Simulation summary

A vacancy on the Al sublattice paired with a N-for-O substitution (V_{Al}–N_{O}) in theta-alumina (-1 charge state, total spin 1/2, 4-coordinate Al site (average Al–O distance 1.77 Å) and 3-coordinate O site (average O–Al distance 1.79 Å), approximate point group C1) was studied in HSE06 (remark: this charge is never the stable one), where its net spin on all the Al atoms equals 0.03 electrons, its net spin on all the N atoms equals 0.59 electrons and its net spin on all the O atoms equals 0.38 electrons.
Y on Al's site next to interstitial N in wurtzite AlN (P63mc) (charge 0, spin 1/2, about Cs symmetry) was studied in PBEsol on HSE06 geometries, where its net spin on all the Al atoms equals 0.07 electrons, its net spin on all the N atoms equals 0.89 electrons and its net spin on all the Y atoms equals 0.04 electrons.